Computed values

crystal; space group; system; method; remark; result
4H-silicon carbide; -; copper-for-carbon substitution, Wyckoff 2a site, 4-fold coordinated by Si, mean neighbour distance 1.89 Å; G0W0@r2SCAN + r2SCAN relaxation energies; "less sure for a partly filled d or f shell; an unsure finite-size correction; a charge may not be stable; the host's gap may be too narrow; not converged with the cell's size; not checked against measurements"; transition level above valence band (+3/+2) 1.21 eV
quartz (silica); P3221; boron-for-silicon substitution next to copper in an interstitial position, charge +1, C1 symmetry, local vibrational mode: the 2nd highest of 3, mostly of atoms other than the defect's B, in a phonon gap; DFT-r2SCAN; -; share of the mode's kinetic energy (on the defect's B) 0.06
P-O bond cleavage in PH(O)(OCH2CH3)-OCH2CH3 by OH⁻ in aqueous solution; -; 3 additional explicit water molecules, 1 M etchant, associative mechanism; ωB97M-V/C-PCM//B3LYP-D4; "this method missed its lab check; the change with temperature is unreliable"; log10 of the Eyring rate per bond in s⁻¹ (80 °C, 1 mol/L of etchant) 1.5
CH3CH(CH2)NC(CH3)NCH(CH3)CH3* → CH3CH(CH3)NC(CH3)NC(CH2)CH3* + H* on the Al-terminated θ-CuAl2(001) surface; -; -; RPBE//rev-vdW-DF2; not checked against measurements; reaction energy (each species adsorbed separately) 0.76 eV
non-crystalline InGaZnO4 formed by cooling at 270 kelvin per picosecond; -; "O atom (bonded to 1 In and 2 Ga; 3.28 Å from the defect) at an O vacancy (charge 0; the missing O was bonded to 2 In and 1 Ga; nearest metals Ga at 1.7 Å, In at 2.0 Å, In at 2.5 Å, Zn at 2.9 Å and In at 3.0 Å)"; DFT-r2SCAN; "not checked against measurements; a learned potential made the glass; with the core hole its sign may differ"; "initial-state O 1s binding-energy shift (relative to its element's mean in the defect-free film) 0.21 eV; initial-state O 1s binding-energy shift (relative to the same atom without the defect) -0.07 eV"
wurtzite AlN; P63mc; B on Al's site, net spin 1 μB at charge +1 and 0 μB at charge 0; HISS; this method missed its lab check; "transition level above valence band (+1/0) 1.15 eV; transition level below conduction band (+1/0) 5.47 eV"
reaction Co(Me-amd)2(g) → Co(s) + 2 CH3NCNCH3(g) + C2H4(g) + H2(g); -; Me-amd: N,N'-dimethylacetamidinate; optB88-vdW//rev-vdW-DF2; this method missed its lab check, putting depositions too far uphill; "electronic reaction energy 2.37 eV; reaction free energy with each gas at 1 bar (200 °C) -0.08 eV; reaction free energy with each gas at 1 bar (300 °C) -0.52 eV; reaction free energy with each gas at 1 bar (400 °C) -0.96 eV"
two-dimensional SnTe monolayer with the SnS-type lattice; -; with +2% biaxial strain applied, after relaxing an initially polar structure; DFT-PBEsol; not checked against measurements; "lattice constant along the armchair axis 4.563 Å; lattice constant along the zigzag axis 4.563 Å; thickness between its outer atomic planes 3.09 Å; polar displacement of the metals along the armchair axis 0.144 Å; in-plane 2D polarization 143 pC/m; effective charge of a metal atom over its polar displacement 6.4 e"